Calculated properties

formula; symmetry; case; theory; remark; result
(010)-oriented Cd2ZnS2Te surface; Imm2; 4.2 Å film; PBEsol; -; conduction band minimum below the vacuum level 3.60 eV
Ca2Pd3Ga; R-3m; neutral Ga vacancy (V_Ga), 24-atom cell, from the pure elements; PBEsol; -; E_form 2.45 eV
RbNaTa2O6; P4/mmm; neutral O vacancy (V_O) (2-fold site), 30-atom cell; MS-B86bl; doubtful: the moment doesn't fit the electron count, so bands are partly filled on this k-mesh; "net spin magnetic moment per cell 1.214 μB; maximum local spin moment 0.181 μB"
MoGeO4; I41md; neutral Mo vacancy (V_Mo), 24-atom cell; PBEsol+DMFT; -; "long-time d-shell moment in the paramagnet (maximum over sites) 0.940 μB; largest equal-time local magnetic moment of any d shell 1.706 μB"
Hf4NiSn; P4/mcc; -; HSE06; doubtful: it includes the strain energy of another functional's geometry; enthalpy of formation -0.28 eV/atom
MgZnSe2; Pmc21; As substituting for Se (site 2 of 2), 1 in 16; PBEsol; -; substitution energy 2.51 eV
SiSbTe3; R-3; sheet, 2 layers; r²SCAN+rVV10; -; cleavage energy E_cl 0.30 J/m²
TiSbSe4; C2/m; free-standing 2D crystal, 2 layers; r²SCAN-L; -; near-Fermi-level density of states (DOS, window half-width ≈ 0.2 eV) 0.377 states/eV per atom